Calculations on Y₂Pd₃PtAl₄ [P-4m2, No. 115] with r²SCAN yield an Y-4d N(E_F) per eV per Y atom of 1.07, a Pd-4d N(E_F) per eV per Pd atom of 0.28, a Pt-5d N(E_F) per eV per Pt atom of 0.38 and an Al-3p N(E_F) per eV per Al atom of 0.61.
With r²SCAN, we obtain for MgCu₄Sb [F-43m, No. 216] a Cu-3d N(E_F) per eV per Cu atom of 0.080, a Sb-5s N(E_F) per eV per Sb atom of 0.16 and a Sb-5p N(E_F) per eV per Sb atom of 0.38.
Calculations on La₁₀GaSi₅ [C2, No. 5] with r²SCAN yield a La-5d N(E_F) per eV per La atom of 0.96, a La-4f N(E_F) per eV per La atom of 0.090, a Ga-4s N(E_F) per eV per Ga atom of 0.020, a Ga-4p N(E_F) per eV per Ga atom of 0.29 and a Si-3p N(E_F) per eV per Si atom of 0.16.
Calculations on CoSe [Pmmn, No. 59] with r2SCAN+rVV10 yield a Co-3d N(E_F) per eV per Co atom of 0.58 and a Se-4p N(E_F) per eV per Se atom of 0.24.
With r²SCAN, we obtain for TbBe13 [Fm-3c] a Tb-5d N(E_F) per eV per Tb atom of 0.58.
With r²SCAN, we obtain for Mg4Zr3 [I4/mmm] a Zr-4d N(E_F) per eV per Zr atom of 1.05.
With r²SCAN, we obtain for Y₃Zn₄Ga₄ [Immm, No. 71] an Y-4d N(E_F) per eV per Y atom of 0.44, a Zn-3d N(E_F) per eV per Zn atom of 0.008, a Ga-4s N(E_F) per eV per Ga atom of 0.011 and a Ga-4p N(E_F) per eV per Ga atom of 0.17.
Calculations on NiUSe3 [Pnma] with r²SCAN yield a Ni-3d N(E_F) per eV per Ni atom of 0.15, a U-6d N(E_F) per eV per U atom of 0.019, a U-5f N(E_F) per eV per U atom of 0.097 and a Se-4p N(E_F) per eV per Se atom of 0.039.